Calculated properties

PBE run on marcasite-type CrSb₂ (010) surface, slab thickness = 10.3 Å (remark: not the ground state) finished: vacuum work function = 4.7 eV
PBE run on trigonal GeSiCSn (112̄0) surface in P3m1, slab thickness = 5.6 Å finished: vacuum work function = 4.8 eV
PBEsol run on TiNiGe₂, (110)-oriented film, thickness ≈ 10 Å, indices referred to the ordered cell, Pt substituted for the outermost Ni finished: vacuum work function = 4.6 eV
PBE run on tetragonal IrPtO₄ (100) surface in P4̄2₁m, slab thickness = 6.9 Å finished: vacuum work function = 6.6 eV
LDA run on orthorhombic MnCoAs (100) surface in Pmm2, slab thickness = 12.4 Å finished: vacuum work function = 4.2 eV
r²SCAN run on orthorhombic YAlSi (100) surface in Cmcm, slab thickness = 6.0 Å finished: vacuum work function = 3.5 eV
PBE run on Pb3Si2C3, neutral C vacancy (site 2 of 3) in a sheet, 32-atom cell (remark: doubtful) finished: vacuum work function = 4.1 eV
LDA run on TiSi2, (001) film, about 9 Å thick finished: vacuum work function = 4.0 eV
PBEsol run on tetragonal TiAu₂ (001) surface in I4/mmm, slab thickness = 4.2 Å finished: vacuum work function = 5.0 eV
r²SCAN+SOC run on trigonal NbAlMo (112̄0) surface in P3m1, slab thickness = 6.8 Å finished: vacuum work function = 4.5 eV
PBEsol run on CoNiGeSi₃, (112̄0)-oriented film, ca. 8 Å thick finished: vacuum work function = 4.9 eV
PBEsol run on PdAl2 in Fm-3m, (311) surface, 8.9 Å film finished: vacuum work function = 4.4 eV